* WMoN2 (P3m1, no. 156), (0001) plane strained biaxially by +1%: PET-OMat-S (machine-learned potential) average volume per atom 10.3 Å^3/atom
* rock-salt HgS (Fm-3m, no. 225): PBEsol+D3(BJ)+SOC calculated energy gap 0.00 eV [experiment: HgS (cinnabar (alpha), P3121): band gap 2.1 eV (direct)]
* Cr2HfTiN4 (P2/m, no. 10), strained +2.4% in shear between [100] and [010]: GGA-PBE average nearest-neighbour interatomic distance 2.102 angstrom, distance from hafnium to the closest atom in its first coordination shell 2.175 angstrom, largest Hf–ligand distance in the first coordination shell 2.198 angstrom
* InBSbAs (P3m1, no. 156): GGA-PBE density of electronic states g(E) within roughly 0.2 eV on either side of the Fermi level 0.406 states/eV per atom, average Fermi velocity 7.519 10⁵ m/s
* CoPt (Pm-3m, no. 221): GGA-PBE (remark: doubtful; without LO-TO splitting) highest optical phonon frequency at Γ 195 cm⁻¹
* NbMoTe3 (P21/m): GGA-PBE ΔHf -0.27 eV/atom
* B20 CoGe (P213, no. 198), under an applied pressure of 2 GPa: GGA-PBEsol wavenumber of the lowest-lying optical phonon at the Brillouin zone centre (negative if imaginary) 145.5 cm⁻¹
* IrCoNiSi6 (I4mm), -1.5% biaxial strain in the (001) plane: GGA-PBE ε⊥ (normal to the (001) plane) 2.042 %
* ZrTi3N4 (R-3m, no. 166), (0001) plane strained biaxially by +3%: DFT-LDA density of electronic states g(E) within roughly 0.2 eV on either side of the Fermi level 0.427 states/eV per atom
* Cd3Ag2Cu7 (P-4m2, no. 115): GGA-PBEsol (remark: doubtful) density of electronic states g(E) within roughly 0.4 eV on either side of the Fermi level 0.309 states/eV per atom
* Cu2ZnSnSSe3 (Cm, no. 8), biaxially strained by +3% in the (001) plane, cell otherwise fixed: PBEsol+D3(BJ) strain energy Es 17.52 meV/atom, mean in-plane stress σ∥ (positive = tensile) 4.221 GPa
* rock-salt KCl (Fm-3m, no. 225), under an applied pressure of 3 GPa: GW (G₀W₀@LDA) calculated minimum direct energy gap 8.476 eV [experiment: KCl (Fm-3m) at ambient pressure: band gap 8.2 eV]
* In2Au2O3S3 (C2, no. 5), (100) plane strained biaxially by +1%: HSE06@PBE calculated minimum direct energy gap 1.507 eV
* ScCd2 (P6/mmm), at 3 GPa: GGA-PBEsol average volume per atom 19.9 Å^3/atom
* WMoO6 (Amm2), -2% biaxial strain in the (001) plane: revPBE average volume per atom 14.6 Å^3/atom
* TaRu3 (R-3m, no. 166): SCAN (remark: doubtful: it includes the strain energy of another functional's geometry) ΔHf -0.20 eV/atom